Computed values

Within DD-RSH-CAM, magnesium cyanamide (MgCN2) [P6_3/mmc] (1.5 GPa) is found to have a computed minimum direct band gap of 6.912 eV. Rb4HCl2Br [P2/m] (-1% uniaxial strain along [100]) was studied in G0W0+BSE, where its binding energy of the first direct exciton equals 1.418 eV, its excitation energy of the lowest-lying bright excitonic state equals 5.135 eV and its refractive index at 589 nm including excitonic effects equals 1.626. As4GaIn4Sb [R3m] was studied in r2SCAN, where its crystallographic density Dx equals 5.506 g/cm^3, its average distance from each atom to its closest neighbor equals 2.610 angstrom, its lattice parameter a equals 4.323 angstrom, its c-axis length equals 53.12 angstrom and its avg. NN distance at the As site (4 neighbors) equals 2.624 angstrom. Within SCAN+rVV10, CrVO4-type indium vanadate ([010], [001] shear strain component = +1.5%) is found to have a strain energy of 0.380 meV atom⁻¹ and a τ_shear of 0.571 GPa. Sr2AgAuPd2Si4 [C222] was studied in r2SCAN, where its mean atomic volume equals 19 Å3/atom. Ba2Au4ZnGaIn2 [C222] (+1% biaxial strain in the (001) plane) was studied in MACE-MPA-0 (machine-learned potential), where its lowest optical-branch frequency at the BZ center (negative for an imaginary mode) equals 24.46 cm⁻¹. TaRh [P2/m] was studied in r2SCAN, where its near-Fermi-level density of states (DOS, window half-width ≈ 0.2 eV) equals 0.884 states/eV per atom, its ħω_p (directional average) equals 5.278 eV, its (ρλ)_avg over directions equals 8.019 10⁻¹⁶ Ω m² and its energy difference ΔE with respect to the P4/mmm phase equals 23.52 meV atom⁻¹. S6SeTeW4 [Cm] was studied in HSE06+D3, where its mean Se–neighbor distance (3 nearest neighbors) equals 2.515 angstrom and its mean Te–neighbor distance (3 nearest neighbors) equals 2.688 angstrom.